DFT results

r2SCAN with semicore states run on amorphous In-Zn oxide (In:Zn = 1:2), Zn atom (bonded to 4 O at 1.94 to 2.02 Å), defect-free, quenched sample 5 (remark: such values missed their lab check; a learned potential made the glass) finished: ⁶⁷Zn C_Q = -14.4 MHz
r²SCAN run on amorphous gallium-zinc oxide (1:1 Ga:Zn), Zn atom (bonded to 4 O; 3.12 Å from the defect) at an O vacancy holding one H (charge -1; as H on metal; the missing O was bonded to 2 Ga and 2 Zn; nearest metals Ga at 1.1 Å, Ga at 1.7 Å, Zn at 2.3 Å, Zn at 2.4 Å and Zn at 3.5 Å) (remark: such values missed their lab check; a learned potential made the glass; metals trap two of the electrons) finished: ⁶⁷Zn C_Q = 13.3 MHz, asymmetry parameter of the nuclear quadrupole interaction = 0.68
LAK on r2SCAN geometries run on amorphous gallium-zinc oxide (1:5 Ga:Zn), Zn atom (bonded to 4 O at 1.96 to 2.04 Å), pristine, quenched model 7 (remark: such values missed their lab check; a learned potential made the glass) finished: ⁶⁷Zn C_Q = 16.7 MHz
r²SCAN run on amorphous indium-zinc oxide (1:5 In:Zn), Zn atom (bonded to 4 O; 2.85 Å from the defect) at interstitial H (charge +1; as a hydroxyl; nearest metals Zn at 2.3 Å, Zn at 2.4 Å, Zn at 2.8 Å, Zn at 2.8 Å and Zn at 2.8 Å) (remark: such values missed their lab check; a learned potential made the glass) finished: ⁶⁷Zn C_Q = -16.1 MHz, asymmetry parameter of the nuclear quadrupole interaction = 0.69
HSE06 on r2SCAN geometries run on amorphous indium-zinc oxide (1:3 In:Zn), Zn atom (bonded to 4 O; 2.71 Å from the defect) at an O vacancy holding two H (charge +2; as one H on metal and a hydroxyl; the missing O was bonded to 4 Zn; nearest metals Zn at 1.9 Å, Zn at 1.9 Å, Zn at 2.1 Å, Zn at 3.2 Å and Zn at 3.4 Å) (remark: such values missed their lab check; a learned potential made the glass; the sign means little, as η is near 1) finished: ⁶⁷Zn C_Q = -19.7 MHz
HSE06 on r2SCAN geometries run on amorphous gallium-zinc oxide (1:2 Ga:Zn), Zn atom (bonded to 4 O; 3.92 Å from the defect) at an O vacancy with one H 2.6 Å away (charge -1; as H on metal; the missing O was bonded to 4 Zn; the metals nearest to the vacant site are Zn at 1.5 Å, Zn at 1.6 Å, Zn at 1.8 Å, Zn at 2.1 Å and Zn at 3.5 Å) (remark: such values missed their lab check; a learned potential made the glass; metals trap two of the electrons, and in HSE06 such forms are almost never as stable as charge +1) finished: ⁶⁷Zn C_Q = 36.2 MHz
LAK on r2SCAN geometries run on amorphous multicomponent oxide with In, Ga and Zn cations in a mole ratio of 2:1:3, Zn atom (bonded to 4 O; 3.10 Å from the defect) at an O vacancy (charge 0; the missing O was bonded to 2 In and 2 Zn; nearest metals In at 1.3 Å, Zn at 2.1 Å, In at 2.4 Å, Zn at 3.1 Å and Zn at 3.1 Å) (remark: such values missed their lab check; a learned potential made the glass) finished: ⁶⁷Zn C_Q = 15.9 MHz